Calculations on a neutral Ge vacancy (site 1 of 2) in Ge2SiN4 in Cc (28-atom cell, from the pure elements) with SevenNet-l3i5 (machine-learned potential) yield a defect formation energy of 8.07 eV. With HSE06@PBE, we obtain for a neutral O vacancy (site 6 of 8) in Mg3In2SiO8 in P1 (28-atom cell) a theoretical widest gap near the Fermi level of 2.136 eV and a theoretical gap between filled and empty levels of 2.136 eV. With PW91, we obtain for Al₂CuCo (110) in P4/mmm, No. 123 (6.0 Å thick) a net moment of 0.05 μB per atom. With GGA-PBEsol, we obtain for CrTiSi₂ (100) in Imm2, No. 44 (8.9 Å thick) (remark: doubtful) a mean distance to the nearest neighbour of 2.428 Å, a distance between the film's outermost nuclei of 7.421 Å and a shortest distance between two atoms of 2.394 Å. With r²SCAN, we obtain for a neutral S-on-Sn antisite defect in SnZrS₄ in Pc, No. 7 (24 atoms per supercell, pure elements as reference) a defect formation energy of 2.54 eV. With PET-MAD-S 1.6+D3(BJ) (machine-learned potential), we obtain for Pb₂MgBr₆ in P3̄1m, No. 162 a shear modulus (Hill average) of 13.16 GPa, a Young's modulus (Hill average) of 34.86 GPa, an elastic constant C11 of 47.31 GPa, an elastic constant C12 of 24.16 GPa, an elastic constant C13 of 27.68 GPa and an elastic constant C33 of 44.66 GPa. With MACE-MPA-0+D3(BJ) (machine-learned potential), we obtain for a Se substitutional on Br in Cs₄Cl₃Br in Pmmm, No. 47 (on 1 of 4 sublattice sites) a substitution energy of 2.97 eV. Calculations on a (001)-oriented surface of karrooite (Ti₂MgO₅) (10.1 Å thick) with LDA (remark: doubtful: it includes the strain energy of another functional's geometry) yield a surface energy of 1.58 J/m². With PET-MAD-S 1.6 (machine-learned potential), we obtain for the (11-20) surface of In2NP in P3m1 (5.8 Å film) a surface energy of 0.68 J/m². Calculations on a neutral Al interstitial in Al₄InP₃As₂ in Cm, No. 8 (30-atom supercell) with r²SCAN yield a theoretical widest gap near the Fermi level of 0.597 eV and a theoretical gap between filled and empty levels of 0.000 eV. With PBE+D3(BJ), we obtain for Rb₅H₄Cl (001) in I4/mmm, No. 139 (6.2 Å thick) an electron affinity of 0.69 eV. Calculations on a sheet of FeOCl in Pmmn (2 layers) with LDA+U (remark: not the ground state) yield an ionization potential of 7.23 eV. Calculations on Ta₂O₅ in Pbam, No. 55 with r²SCAN (remark: doubtful) yield a hole mass (harmonic mean over directions) of 4.513 m_e. Calculations on a neutral Ta monovacancy in NbTaN₂ in Amm2, No. 38 (+3% biaxial strain in the (112̄0) plane, 32-atom supercell) with GGA-PBE yield a mean outward shift of the defect site's first shell of neighbours of 0.104 Å and a largest shift of a host atom of 0.147 Å. Calculations on Ga₂AlIn₂As₅ in P1, No. 1 with PBE+D3(BJ) (remark: doubtful: it includes the strain energy of another functional's geometry) yield an energy of mixing from In2Ga3As5 and In2Al3As5 in the C2 structure of 0.963 meV/atom. With r²SCAN, we obtain for a P substitutional on S (next to 1 Sn and 2 Zr) in a sheet of Sn₂ZrS₆ (5.56% P doping) (remark: doubtful) a work function of 6.52 eV. Calculations on a Ga substitutional on Si in MoSiC₂ in P6₃mc, No. 186 (on 1 of 8 sublattice sites) with r²SCAN yield a density of states within about 0.4 eV of the Fermi level of 0.397 states/eV per atom. With PBE+U, we obtain for TiHfSiGeO₈ in I4̄m2, No. 119 a volume of 11.0 Å³ per atom. With LDA, we obtain for InCuPI (112̄0) in R3m, No. 160 (6.2 Å thick) an ionization potential of 5.19 eV. Calculations on a neutral Se-on-S antisite in Ge2SSe in Pmn21 (under +2.4% of biaxial strain in the (010) plane (on the ordered crystal's own axes), 32-atom cell) with rev-vdW-DF2 yield a mean outward shift of the defect site's first shell of neighbours of 0.092 Å and a largest shift of a host atom of 0.103 Å. With GGA-PBE, we obtain for WTiO₅ (100) in Pmn2₁, No. 31 (7.6 Å thick) a theoretical smallest direct gap of 2.377 eV. With MACE-MPA-0 (machine-learned potential), we obtain for Sb₃AlGa₂P₂As₄ in Cm, No. 8 a shear modulus (Hill average) of 21.02 GPa, a Young's modulus (Hill average) of 55.40 GPa, a highest zone-centre vibration of the computed cell of 347.3 cm⁻¹, an energy of mixing from Sb3Ga3P2As4 and Sb3Al3P2As4 in the Cm structure of -0.264 meV/atom, a Poisson's ratio (Hill average) of 0.317 and a longitudinal speed of sound in a polycrystal of 3.962 km/s. Calculations on Si₄C in I4̄m2, No. 119 with GGA-PBEsol yield a volume of 15.6 Å³ per atom. Calculations on OsCa₂H₆ (111) in Fm3̄m, No. 225 (12.4 Å thick) with r²SCAN yield a theoretical smallest direct gap of 3.129 eV. Calculations on a Zr substitutional on Y in elpasolite YNaRb₂F₆ (on 1 of 4 sublattice sites) with GGA-PBE yield a substitution energy of 3.06 eV. Calculations on Ge₂Si (100) in Pmn2₁, No. 31 (3.9 Å film with H-terminated surfaces) with RPBE yield an electron affinity of 2.70 eV. With GGA-PBE, we obtain for a sheet of NbSe2 a work function of 4.96 eV. With PBE+D3(BJ), we obtain for AlCuAg in I4mm, No. 107 a density of states within about 0.2 eV of the Fermi level of 0.231 states/eV per atom and a mean Fermi velocity of 10.92 10⁵ m/s. With GGA-PBE, we obtain for a sheet of Ti2Mo2TeSe7 a mean distance to the nearest neighbour of 2.559 Å, a height between the outermost atoms of 3.584 Å, a lattice constant a of 6.766 Å, a lattice constant b of 11.99 Å, a mean distance from Se to its 3 nearest neighbours of 2.562 Å and a mean distance from Te to its 3 nearest neighbours of 2.792 Å. With r²SCAN, we obtain for Al₂Sc₃YN₆ in Pm, No. 6 a volume of 11.6 Å³ per atom. With PET-MAD-S 1.6 (machine-learned potential), we obtain for AgNa₃F₄ in Pm3̄m, No. 221 an energy of formation of -2.48 eV per atom. With PET-OMat-S (machine-learned potential), we obtain for an In substitutional on Ge (site 3 of 3) in Sn₂Ge₃Si₃ in P3m1, No. 156 (on 1 of 12 sublattice sites) a substitution energy of 0.76 eV.